- fluorinated α-Al2O3(0001), with 15.3 F per nm², reaction Al* + 3 F* + 2 SiH4(g) → Al vacancy + AlH2F(g) + 2 SiH3F(g) at a top Al atom (originally bonded to 3 O and 3 F), 1.37 nm² cell: r2SCAN+rVV10 (remark: this method missed its lab check on which materials etch) total reaction energy per atom removed 6.01 eV
- α-AlF₃(011̄2) with one extra AlF₃ formula unit, reaction Al* + 3 F* + 3 HI(g) → AlI3(g) + 3 HF(g) at the added Al atom (originally bonded to 5 F), 1.92 nm² surface cell: HSE06-D3(BJ)//r2SCAN+rVV10 (remark: r2SCAN+rVV10 missed its lab check on which materials etch) total reaction energy per atom removed 3.75 eV
- bulk ZrF₄ crystal (space group C2/c), etch reaction ZrF4(s) + 2 CH4(g) → ZrF2(CH3)2(g) + 2 HF(g): r2SCAN+rVV10 total reaction energy per atom removed 7.46 eV
- bulk ZnF₂ crystal (space group P42/mnm), etch reaction ZnF2(s) + TMEDA(g) → ZnF2(TMEDA)(g) (TMEDA = tetramethylethylenediamine): ωB97M-V//r2SCAN+rVV10 (remark: only r2SCAN+rVV10 has a lab check's verdict) total reaction energy per atom removed 0.85 eV